gaseous RhClF2 was studied in PW6B95-D3(BJ)//ωB97X-D3(BJ) (remark: the singlet is spin-contaminated, so the true gap may be twice this), where its ΔE(triplet → singlet) equals 31.7 kJ/mol.